When InLaTe2 (space group R3m, No. 160) (+2% uniaxial strain along [11-20], other dimensions held) is calculated with mBEEF, the computed bandgap is 1.30 eV.
We ran PET-MAD-S 1.6+D3(BJ) (machine-learned potential) on S5SeSn3 (space group P3m1, No. 156) (+0.75% biaxial strain in the (0001) plane) and found that its atomic volume is 23.6 Å3/atom.
When Br3Cl3GeKSc (space group P1, No. 1) is calculated with PET-MAD-S 1.6 (machine-learned potential), the atomic volume is 31.9 Å3/atom.
When Sb3Sc4Se (space group Pm-3m, No. 221) is calculated with BEEF-vdW, the Hill-averaged Poisson ratio is 0.251, the polycrystalline longitudinal sound velocity is 4.706 km s⁻¹, the vt (polycrystal) is 2.715 km s⁻¹ and the elastic-constant Debye temperature TD is 308.2 K.
We ran r2SCAN+D3(BJ) on BGaP2 (space group R3m, No. 160) (+3% uniaxial strain along [1-100]) and found that its ΔE vs. the undeformed cell is 8.421 meV atom⁻¹ and its σ (uniaxial, tension positive) is 5.667 GPa.
When LaLiSe4Sr2 (space group P2/m, No. 10) is calculated with HSE06 hybrid DFT, the compression modulus is 44 GPa.
When AlCoCuTi (space group F-43m, No. 216) is calculated with HSE06 hybrid DFT (remark: doubtful: a missing or small moment may come from starting with too little spin, or none; without LO-TO splitting), the top zone-centre optical mode is 317 cm-1.
When C2TiV2 (space group R-3m, No. 166) is calculated with r2SCAN meta-GGA, the (ρλ)_c is 21.27 10⁻¹⁶ Ω m².
When CdGa2Se2Te2 (space group C2, No. 5) (on the lattice of MgGa2Se2Te2) is calculated with PBEsol+D3(BJ), the computed minimum direct energy gap is 1.058 eV.
We ran DFT (PBEsol) on MnCo3Ga4 (space group P4/mmm) (+2% uniaxial strain along [001]) (remark: without LO-TO splitting) and found that its top zone-centre optical mode is 260 cm-1.
When S2SeSr4Te (space group Pmmm, No. 47) (on the lattice of Ba4SeS2Te) is calculated with HSE06 hybrid DFT, the computed minimum direct energy gap is 3.158 eV.
We ran PET-OMat-S (machine-learned potential) on LiMg2Zr2 (space group I4/mmm, No. 139) (remark: doubtful: it relaxed to a cell whose proportions differ from the given one's by over 8%) and found that its elastic stiffness c44 is 45.66 GPa, its Hill-averaged Poisson ratio is 0.286, its polycrystalline longitudinal sound velocity is 4.882 km s⁻¹, its vt (polycrystal) is 2.672 km s⁻¹ and its elastic-constant Debye temperature TD is 321.4 K.